First-principles data

When tricarbonyl(trimethylenemethane)ruthenium adsorbed on a full inhibitor layer of bis(dimethylamino)dimethylsilane (bound by SiMe2(NMe2)2 + H* → SiC4H12N* + C2H7N; 1.7 per nm²) on non-crystalline HfO2 with 6.7 surface OH groups per square nanometer (simulation cell cross-section 1.19 nm²) is calculated with r²SCAN+rVV10 (remark: one patch of a glass that a learned potential made), the closest approach of the molecule's H to any surface Hf atom is 3.22 Å, the height of the precursor Ru atom above the topmost heavy atom of the undisturbed layer is 0.1 Å and the total Bader charge of the adsorbed molecule is -0.02 e.